First-principles data

Calculations on the (1 1 0) surface of Ga<sub>2</sub>PdRu (P4/mmm) (6.5 Å slab) with r²SCAN yield a DOS near E<sub>F</sub> (about ±0.2 eV) of 0.471 states/eV per atom.